We ran PBEsol on Si on the Sb site in indium antimonide-I (1 in 16) and found that its cell length a is 6.483 Å, its avg. dopant–NN distance (4 neighbors) is 2.588 Å and its volumetric strain based on volume per atom is -1.685 %.

When a sheet of CdI2-type FeBr2 in P-3m1 (4 layers) is calculated with rev-vdW-DF2, the ⟨d_NN⟩ is 2.602 Å, the distance between the outermost atomic planes is 21.73 Å and the mean interlayer spacing ⟨d⟩ is 6.235 Å.

When Al8 Co3 Cu3 Ni1 Pt1 in Pmm2, #25 is calculated with MACE-MPA-0 (machine-learned potential), the incompressibility is 165 GPa.

We ran PW91 on P on the Si site (site 1 of 3) in 6H-silicon carbide (1 in 24) (remark: doubtful) and found that its net spin magnetization integrated over the cell is 0.250 μB and its largest atomic spin magnetic moment is 0.013 μB.

We ran PBE+D3(BJ) on ordered Mg0.2Cd0.8Se in R3m, #160 (remark: doubtful: it includes the strain energy of another functional's geometry) and found that its heat of formation is -0.67 eV per atom.

We ran PBE on the neutral W vacancy in Mo1 Nb1 W2 in C2/m, #12 (32-atom cell) and found that its electronic DOS in a window of about ±0.4 eV centered on the Fermi energy is 0.612 states/eV per atom.

We ran LDA on Mo substituting for Co in Cr3Co3Ir2 in P-6m2 (1 in 9) and found that its ΔE_sub is 0.28 eV.

We ran PW91 on neutral B at an interstitial site in Li11 Mg1 in P-6m2, #187 (48-atom cell) and found that its electronic DOS in a window of about ±0.4 eV centered on the Fermi energy is 0.441 states/eV per atom.

When the lanthanum oxyselenide(11-20) surface in P-3m1, #164 (4.0 Å film) is calculated with PBE+D3(BJ), the ionisation energy is 4.40 eV.

We ran LDA on fcc indium (remark: doubtful) and found that its electronic DOS in a window of about ±0.4 eV centered on the Fermi energy is 0.478 states/eV per atom.

When Zn on the Ca site (5-fold site) in As1 Ca2 Mg4 N3 in P1, #1 (1 in 6) is calculated with r²SCAN, the avg. dopant–NN distance (5 neighbors) is 2.452 Å and the volumetric strain based on volume per atom is 1.216 %.

We ran rSCAN on Co on the Fe site in epsilon-iron monosilicide in P213, #198 (25% Co) (remark: doubtful: the moment doesn't fit the electron count, so bands are partly filled on this k-mesh) and found that its net spin magnetization integrated over the cell is 3.15 μB and its largest atomic spin magnetic moment is 1.135 μB.

When the gamma-yttrium disilicate(010) surface (5.4 Å film) is calculated with AM05, the ionisation energy is 5.86 eV.

When MnFe2Co in Imma is calculated with MACE-MPA-0 (machine-learned potential), the volume is 11.6 Å^3/atom.

When the (110) surface of Cs2BrI in P4/mmm (12.4 Å film) is calculated with r²SCAN, the ⟨d_NN⟩ is 3.760 Å, the slab thickness between the outermost nuclei is 9.778 Å and the minimum distance between any two atoms is 3.663 Å.

We ran MACE-MPA-0 (machine-learned potential) on the C4 Si3 V1(11-20) surface in P3m1, #156 (4.7 Å film) and found that its specific surface energy is 2.23 J m⁻².

We ran LDA on P on the Se site (site 5 of 5) in Pt3 S1 Se5 in Cm, #8 (1 in 15) (remark: doubtful: it includes the strain energy of another functional's geometry) and found that its ΔE_sub is 0.00 eV.

We ran PBE on the Hf1 N1 Zr1(010) surface in Cmmm, #65 (7.7 Å film) and found that its specific surface energy is 2.08 J m⁻².

We ran LDA on a (100)-oriented film of Ir1 O4 Ti1 (about 10 Å thick ({110} on the underlying tetragonal axes), with Se for the outermost O) and found that its calculated bandgap is 0.00 eV.

We ran PET-OMat-S (machine-learned potential) on the As1 In2 N1(11-20) surface in P3m1, #156 (7.7 Å film) and found that its specific surface energy is 0.21 J m⁻².

We ran LDA on the Co3 Si2(11-20) surface in P-6m2, #187 (5.6 Å film) (remark: doubtful) and found that its work function φ is 5.23 eV.

When the Al1 Cd1 Cu1 Mn1(110) surface in P4mm, #99 (8.0 Å film) is calculated with LDA, the total magnetic moment per atom is 0.79 μ_B/atom.

We ran PBE on Sr2AgAuBi2 in P-6m2 and found that its volume is 30.8 Å^3/atom.

When Te substituting for Br (site 3 of 3) in PdTa2N3Br3 in Cm (1 in 9) is calculated with SevenNet-0+D3(BJ) (machine-learned potential), the ΔE_sub is 1.18 eV.

When the Hf2 N3 Nb1(001) surface in Immm, #71 (19.0 Å film) is calculated with PBEsol, the electronic DOS in a window of about ±0.2 eV centered on the Fermi energy is 0.416 states/eV per atom.

When Te substituting for P in zinc-blende AlP in F-43m (1 in 16) is calculated with HSE06 (remark: doubtful), the net spin magnetization integrated over the cell is 0.250 μB and the largest atomic spin magnetic moment is 0.002 μB.

We ran SevenNet-l3i5+D3(BJ) (machine-learned potential) on the neutral In vacancy (6-fold site) in ordered InGa0.5Al0.5O3 in P1, #1 (30-atom cell, from the pure elements) and found that its formation energy is 6.90 eV.

We ran PBE on the neutral Zr vacancy in Mo1 Si1 Zr1 in Fmmm, #69 (24-atom cell) and found that its mean outward relaxation of the nearest neighbours around the defect is -0.087 Å and its greatest distance moved by any host atom is 1.300 Å.

We ran MACE-MPA-0+D3(BJ) (machine-learned potential) on the ordered Hf0.5Ti0.5O2(100) surface in C2, #5 (7.3 Å film) and found that its specific surface energy is 1.21 J m⁻².

We ran rev-vdW-DF2 on a free-standing 2D crystal of Cd1 Cl6 Si1 in R3, #146 (1 layer) and found that its heat of formation is -1.13 eV per atom.

We ran WC on the Fe3 Pd1(010) surface in Cmmm, #65 (8.4 Å film) (remark: doubtful: it includes the strain energy of another functional's geometry) and found that its specific surface energy is 2.21 J m⁻².

We ran r²SCAN on the neutral Ir vacancy in Ir1 Nb1 Ta2 in Fm-3m, #225 (32-atom cell) and found that its mean outward relaxation of the nearest neighbours around the defect is -0.046 Å and its greatest distance moved by any host atom is 0.046 Å.